First-principles data

trigonal In2SeS (#156); LDA; cell volume per atom 26.4 Å³/atom
monoclinic magnesium germanium nitride (#14), biaxially strained by +1% in the (010) plane; PBE (remark: doubtful); hole effective mass mh* harmonically averaged over directions 0.880 m₀
cubic MgZnO2 (#227); r2SCAN (remark: doubtful: it includes the strain energy of another functional's geometry); energy per atom referenced to the R-3m atomic arrangement -0.024 meV per atom
trigonal In6PAs4Sb (#156), +2.4% [0001] uniaxial strain; GFN1-xTB (tight binding); strain energy 2.948 meV per atom; applied uniaxial stress (σ > 0 for tension) 1.406 GPa
hexagonal ScGaO3 (#194), biaxially strained by +2.4% in the (11-20) plane; r2SCAN; strain perpendicular to the (11-20) plane -2.060 %
Li3AlH6 (R-3), +2% uniaxial strain along [0001]; PBE+D3(BJ); theoretical Eg^dir 3.895 eV
tetragonal Hg4S3Te (#121), biaxially strained by +2.4% in the (001) plane; PET-MAD-S 1.6 (machine-learned potential); strain energy 3.346 meV per atom; average in-plane normal stress (+ tensile, − compressive) 0.805 GPa
monoclinic LuScTa2O8 (#8); PW91; average electron effective mass 0.98 m₀
tetragonal Ba2PbHfO6 (#123); PBEsol; density 8.385 g/cm3; average nearest-neighbor distance ⟨dNN⟩ 2.263 angstrom; unit-cell parameter a 4.219 angstrom; lattice constant c 8.415 angstrom; average of the 6 shortest interatomic distances from the Pb site 2.126 angstrom
LuGa2AlO6 (R3); PBE (remark: doubtful: it includes the strain energy of another functional's geometry); ΔHf -2.44 eV/atom
hexagonal CrTi6C4Al (#187), under biaxial strain of +1% in the (0001) plane, other dimensions fixed; PBEsol; density of electronic states g(E) within roughly 0.4 eV on either side of the Fermi level 0.462 states/eV per atom; spin polarisation in the vicinity of the Fermi level 3.91 %; largest single-site spin moment (m_max) 2.627 μ_B
Ga2AlPAs2 (I-4m2), -1.2% biaxial strain in the (100) plane; PBEsol; hole effective mass mh* harmonically averaged over directions 0.193 m₀; strain energy 3.363 meV per atom; average in-plane normal stress (+ tensile, − compressive) -1.980 GPa
cubic MnPtAgPb (#216); PW91; density of electronic states g(E) within roughly 0.2 eV on either side of the Fermi level 0.426 states/eV per atom; Fermi-surface average of vF 5.969 10⁵ m/s; spin polarisation in the vicinity of the Fermi level -23.75 %; largest single-site spin moment (m_max) 3.983 μ_B
SnSi2O6 (C222); HSE06@PBE; theoretical VBM–CBM gap 4.99 eV
CaCu5-type LaCo5, +0.5% [1-100] uniaxial strain; PBEsol; mean ε_trans -0.190 %
Pb3GeSSe2Te, sheet, uniaxial ε = +1.5% along the shortest lattice translation; PBEsol; average electron effective mass 0.13 m₀
hexagonal Cu2Br3I (#187); LDA; ΔHf -0.40 eV/atom
TiSiC2 (P3m1); PET-OMAD-S (machine-learned potential); bulk modulus B 182 GPa
cubic Cs2PbCuBr6 (#225); PBEsol (remark: doubtful); density of electronic states g(E) within roughly 0.2 eV on either side of the Fermi level 0.208 states/eV per atom
monoclinic Co3Ni2Si10 (#12); PBEsol; density of electronic states g(E) within roughly 0.4 eV on either side of the Fermi level 0.212 states/eV per atom; VRH shear modulus G 82.61 GPa; isotropic Young's modulus in the Voigt–Reuss–Hill (VRH) scheme 216.0 GPa; Poisson's ratio (Hill) 0.307; polycrystalline longitudinal sound velocity 7.670 km s⁻¹; isotropic aggregate VS 4.045 km s⁻¹
hexagonal GaAl2N3 (#186); PBE; hole effective mass mh* harmonically averaged over directions 0.774 m₀
tetragonal SrCa2F6 (#139), biaxially strained by -2% in the (001) plane; PBE; cell volume per atom 14.4 Å³/atom
orthorhombic PbTaNb2O6 (#38); LDA (remark: doubtful); density of electronic states g(E) within roughly 0.2 eV on either side of the Fermi level 0.340 states/eV per atom
tetragonal Pb2HfSnO6 (#123); MACE-MPA-0 (machine-learned potential) (remark: without LO-TO splitting); highest-frequency Γ mode without LO–TO splitting 753 cm-1